Simulation summary

| compound | symmetry | case | method | remark | surface energy [J/m2] |
|---|---|---|---|---|---|
| TaRh | P4/mmm | (101) surface, 9.1 Å film | HISS+SOC | doubtful: it includes the strain energy of another functional's geometry | 2.68 |
| Y2SiSe | I41/amd | (001) surface, 8.6 Å film | r2SCAN+SOC | doubtful: it includes the strain energy of another functional's geometry | 0.75 |
| LaSeCl | Pnma | (100) slab, 7.5 Å thick film | HISS | doubtful: it includes the strain energy of another functional's geometry | 0.71 |
| NiCu | I4₁/amd | (001) slab, 12.2 Å thick film | DFT (r2SCAN) | doubtful | 2.10 |
| U₂Pd₂In | P4/mbm | (100) slab, 7.5 Å thick film | SOGGA | doubtful: it includes the strain energy of another functional's geometry | 1.62 |
| Y₆C₂PS₃ | C2/m | (010) slab, 5.6 Å thick film | MACE-MPA-0 (machine-learned potential) | - | 1.64 |
| Pd5Ag | P4/mmm | (101) surface, 10.7 Å film | r2SCAN+SOC | doubtful: it includes the strain energy of another functional's geometry | 1.60 |
| TiPo | P63/mmc | (11-20) surface, 5.6 Å film | TM | doubtful: it includes the strain energy of another functional's geometry | 0.80 |
| Ca₃PdCu | P2₁/m | (010) slab, 8.3 Å thick film | hybrid DFT (HSE06) | doubtful: it includes the strain energy of another functional's geometry | 0.69 |
| Ta₂NbGa₂ | P4/mbm | (100) slab, 6.8 Å thick film | hybrid DFT (HSE06) | doubtful: it includes the strain energy of another functional's geometry | 2.91 |
| RhPd | P3m1 | (11-20) slab, 6.8 Å thick film | optB88-vdW | doubtful: it includes the strain energy of another functional's geometry | 2.15 |
| Mg₂Cd₂S₃Se | Cm | (010) slab, 4.1 Å thick film | DFT (LDA) | doubtful: it includes the strain energy of another functional's geometry | 0.49 |